TiAl3 (space group I4/mmm), V_Al–V_Ti complex, tetragonal D0_22-ordered, space group I4/mmm (No. 139); r²SCAN (remark: not checked against measurements; uses lower magnetic states in which it wasn't relaxed); binding energy (positive if they attract) (Al vacancy and Ti vacancy): 0.41 eV